First-principles data

a-InGaZnO4, In atom (bonded to 5 O at 2.03 to 2.31 Å), no defects, quench #2 by r²SCAN with semicore states (remark: such values missed their lab check, which had only other elements; a learned potential made the glass) -> quadrupole coupling C_Q of ¹¹⁵In -341 MHz